formula; system; theory; remark; log10 of the net rate per site in s⁻¹, ignoring competing reactions (250 °C); log10 of the net rate per site in s⁻¹, ignoring competing reactions (400 °C); log10 of the net rate per site in s⁻¹, ignoring competing reactions (550 °C)
a-SiO2 (4.1 OH/nm²); "reaction O-[C3H9Si]* + MoF6 → O-MoF5* + [C3H9Si]F at a full inhibitor layer of (dimethylamino)trimethylsilane (bound by SiMe3(NMe2) + H* → SiC3H9* + C2H7N; 2.8 per nm²), less one molecule per cell,, 10 Pa gas pressure, 1.45 nm² cell"; transition-state theory on HSE06-D3(BJ)//r2SCAN+rVV10; "not checked against measurements; an unconfirmed saddle; one patch of a glass that a learned potential made; the separated products may be too high; the slab has a lower form; with estimated vibrations"; -14.6; -11.4; -9.3